{"formula": "GaAlPAs", "sg": "Pmm2", "case": "-2.4% uniaxial strain along [010]", "xc": "GGA-PBEsol", "volume per atom [Å³/atom]": 21}
{"formula": "LiMgP", "sg": "P4/nmm", "xc": "PET-OMat-S (machine-learned potential)", "remark": "without LO-TO splitting", "maximum zone-center phonon frequency (no LO-TO splitting) [cm-1]": 388}
{"formula": "CsSnIBr2", "sg": "P4/mmm", "case": "+2% uniaxial strain along [110]", "xc": "GGA-PBEsol", "energy difference ΔE with respect to the unstrained lattice [meV per atom]": 1.009, "uniaxial stress (tension positive) [GPa]": 0.409}
{"formula": "Y2Sc3N5", "sg": "C2/m", "case": "uniaxial [100] strain of -1.5%", "xc": "GGA-PBEsol", "volume per atom [Å³/atom]": 12}